Simulation summary

mBEEF gives KRuO3 (space group No. 221) a density of electronic states g(E) within roughly 0.4 eV on either side of the Fermi level of 0.732 states/eV per atom.
PBEsol gives Hf3Ti3Ni4Zn2 (space group I4/mmm) (I4/mmm order with 100% unlike pairs) a density of electronic states g(E) within roughly 0.4 eV on either side of the Fermi level of 1.135 states/eV per atom.
OFR2 gives CoZr4N5 (space group I4/m) (spins ferromagnetic) a density of electronic states g(E) within roughly 0.4 eV on either side of the Fermi level of 0.279 states/eV per atom, a spin polarisation in the vicinity of the Fermi level of -7.85 % and a highest spin moment of any atom of 2.043 μ_B.
r²SCAN predicts that InSnBi (space group No. 62) (biaxially strained by +1.5% in the (010) plane, cell otherwise fixed) has a density of electronic states g(E) within roughly 0.4 eV on either side of the Fermi level of 0.526 states/eV per atom.
vdW-DF-C09 predicts that La2FePdGe4 (space group Amm2) (spins ferromagnetic) has a density of electronic states g(E) within roughly 0.4 eV on either side of the Fermi level of 0.733 states/eV per atom, a spin polarisation in the vicinity of the Fermi level of -32.49 % and a highest spin moment of any atom of 1.630 μ_B.
r²SCAN gives Mg4La2AuAg (space group No. 38) (+2.4% biaxial strain parallel to (010)) a density of electronic states g(E) within roughly 0.4 eV on either side of the Fermi level of 0.640 states/eV per atom, an energy relative to the unstrained structure of 4.232 meV/atom and an average in-plane normal stress (+ tensile, − compressive) of 1.081 GPa.
LAK predicts that RuBiO3 (space group No. 221) (lattice parameters set to CrBiO3 values) has a density of electronic states g(E) within roughly 0.4 eV on either side of the Fermi level of 0.731 states/eV per atom.
PBEsol predicts that BaCaMg4Bi4 (space group No. 67) (lattice parameters set to BaCaMg4Sb4 values) has a density of electronic states g(E) within roughly 0.4 eV on either side of the Fermi level of 0.157 states/eV per atom.
PBEsol gives Hf2TiCrN4 (space group Imma) (Imma order with 62% unlike pairs) a density of electronic states g(E) within roughly 0.4 eV on either side of the Fermi level of 0.433 states/eV per atom, a spin polarisation in the vicinity of the Fermi level of -11.20 %, a highest spin moment of any atom of 1.263 μ_B and an energy relative to the Cmmm ordering of -11.51 meV/atom.
r²SCAN gives Ti3Co8Al (space group No. 156) (remark: doubtful) a density of electronic states g(E) within roughly 0.4 eV on either side of the Fermi level of 1.027 states/eV per atom, a spin polarisation in the vicinity of the Fermi level of -41.37 % and a highest spin moment of any atom of 1.650 μ_B.
N12 predicts that ZrMn2Zn3 (space group No. 123) (-3% biaxial strain parallel to (001)) has a density of electronic states g(E) within roughly 0.4 eV on either side of the Fermi level of 0.794 states/eV per atom and a highest spin moment of any atom of 2.967 μ_B.
r²SCAN gives Mg6SiGe3 (space group No. 38) a density of electronic states g(E) within roughly 0.4 eV on either side of the Fermi level of 0.274 states/eV per atom.